First-principles data

Calculations on a surface Rh atom (bonded to 9 Rh, and to Si of the adsorbate; level with the adsorbate-free surface's top heavy atom; one of 2 alike) beside reacted SiMe3Cl (split into C2H6Si (on Rh), CH3 (on Rh) and Cl (on Rh)) on adsorbate-free Rh (111) facet (coverage 1.01 per nm²) with RPBE ΔSCF on r2SCAN+rVV10 geometries (remark: its lab check passed, but had no case like this; other products may be lower) yield a BE(Rh 3d5/2) relative to the Fermi edge with single-line experimental calibration of 306.77 eV and a Rh 3d5/2 binding energy shift relative to the substrate peak of -0.45 eV.